Calculated properties

| Crystal | Space group | Case | Theory | Remark | Result | experiment |
|---|---|---|---|---|---|---|
| TiSnPt<sub>2</sub>Se<sub>8</sub> | - | sheet | PBEsol | - | E<sub>vac</sub> − E<sub>CBM</sub> 4.75 eV | - |
| TiSe<sub>5</sub> | Cmcm, orthorhombic | - | rVV10 | - | formation energy per atom -0.52 eV/atom | - |
| ZnSiO<sub>3</sub> ilmenite | - | - | optB88-vdW | - | formation energy per atom -2.38 eV/atom | ZnSiO3 (phase not stated): formation enthalpy = -1260 kJ/mol (298 K) |
| Hg<sub>3</sub>Zn<sub>2</sub>Se<sub>2</sub>Te<sub>3</sub> (010) surface | Cm, monoclinic | film thickness 4.3 Å | PBEsol+D3(BJ) | doubtful: it includes the strain energy of another functional's geometry | specific surface energy 0.45 J m⁻² | - |